Calculated properties

* orthorhombic W2TiMoS8 [Pmm2]: HSE03 calculated bandgap 0.00 eV
* GeS2 [Pnnm]: optB88-vdW lowest optical phonon frequency at Γ (imaginary shown as negative) -112.0 cm^-1
* β-sodium disulfide, biaxially strained by +1% in the (0001) plane: GW (G0W0@PBE) calculated Eg (direct) 3.009 eV
* Ni4CuAgAl6 [C2/m]: DFT (PBEsol) (remark: without LO-TO splitting) top zone-centre optical mode 378 cm^-1
* tetragonal ScGaAlN3 [I4mm], at 4 GPa: PBEsol on HSE06 bands + spin-orbit coupling directionally averaged electron mobility at room temperature 254.5 cm² V⁻¹ s⁻¹, ab-plane electron mobility μe at room temperature 380.8 cm² V⁻¹ s⁻¹, μn (∥ c, T = 300 K) 1.743 cm² V⁻¹ s⁻¹, μh (300 K, directional average) 186.6 cm² V⁻¹ s⁻¹, basal-plane hole mobility at room temperature 233.7 cm² V⁻¹ s⁻¹, hole mobility μh along [001] at room temperature 92.22 cm² V⁻¹ s⁻¹
* ZnInGaGeN4 [Pm]: PET-OMAD-S (machine-learned potential) (remark: without LO-TO splitting) top zone-centre optical mode 718 cm^-1
* MgAuIn [F-43m]: DFT (LDA) average volume per atom 21.3 A^3/atom
* hexagonal Zr3RhGa3Ge2 [P-62m]: HSEsol+SOC calculated bandgap 0.00 eV
* rhombohedral CaCd2ZnTe4 [R3m]: SG4 me* 0.10 mₑ
* YTiN2 [R-3m]: AM05 density of electronic states g(E) within roughly 0.2 eV on either side of the Fermi level 0.316 states/eV per atom, mean Fermi velocity ⟨vF⟩ 5.987 10⁵ m/s
* cubic ordered Mg0.25Zn0.75S [P-43m]: MACE-MPA-0+D3(BJ) (machine-learned potential) average volume per atom 20.2 A^3/atom
* cubic ScTiFe4 [F-43m]: DFT (r2SCAN) (remark: doubtful) magnetic moment 1.14 μ_B/atom
* orthorhombic AlCoRhNi [Pmmm]: WC density of electronic states g(E) within roughly 0.2 eV on either side of the Fermi level 1.315 states/eV per atom, mean Fermi velocity ⟨vF⟩ 2.223 10⁵ m/s, spin polarisation in the vicinity of the Fermi level -39.38 %, largest local magnetic moment (spin contribution) 1.393 Bohr magnetons
* triclinic Mg3Hf4Zr2N3 [P-1]: DFT (r2SCAN) average volume per atom 17.5 A^3/atom
* tetragonal ZrNi6Al [P4/mmm]: MACE-MPA-0 (machine-learned potential) formation energy from the elements -0.44 eV/atom
* trigonal TiAuB [P-3m1]: MACE-MPA-0 (machine-learned potential) average volume per atom 13.6 A^3/atom
* tetragonal BeZn2CdTe4 [P-42m], at the lattice parameters of BeMgZn2Te4: hybrid DFT (HSE06) calculated bandgap 2.27 eV
* tetragonal HfZrAuAg [P4mm]: PET-MAD-S 1.6 (machine-learned potential) formation energy from the elements -0.35 eV/atom
* monoclinic RbKSe5 [Cm]: PET-OMat-S (machine-learned potential) bulk elastic modulus 13 GPa
* tetragonal BaPt2Cu2 [I4/mmm]: DFT (r2SCAN) (ρλ)_c 10.54 10⁻¹⁶ Ω m²
* orthorhombic TaNb2MoP4 [Pmm2]: hybrid DFT (HSE06) calculated bandgap 0.00 eV
* hexagonal iron germanide, uniaxially strained by -2.4% along [1-100]: r2SCAN+rVV10 density of electronic states g(E) within roughly 0.2 eV on either side of the Fermi level 0.540 states/eV per atom, spin polarisation in the vicinity of the Fermi level 0.29 %, largest local magnetic moment (spin contribution) 2.336 Bohr magnetons, strain-induced change in total energy 6.109 meV/atom, uniaxial normal stress (compression negative) -5.574 GPa [lab value: unstrained FeGe (hexagonal, P6/mmm): ordered moment 1.67 μB (for Fe, 4.2 K)]
* orthorhombic InAl4P3As2 [Imm2], biaxially strained by -3.6% in the (001) plane: DFT (r2SCAN) lowest optical phonon frequency at Γ (imaginary shown as negative) 62.00 cm^-1
* hexagonal LuTaAs2 [P63/mmc]: DFT (PBEsol) density of electronic states g(E) within roughly 0.2 eV on either side of the Fermi level 0.076 states/eV per atom, isotropic shear modulus μ (Hill approximation) 70.26 GPa, VRH-averaged elastic modulus E 177.9 GPa, single-crystal elastic constant C11 200.6 GPa, single-crystal elastic constant C12 89.37 GPa, single-crystal elastic constant C13 90.53 GPa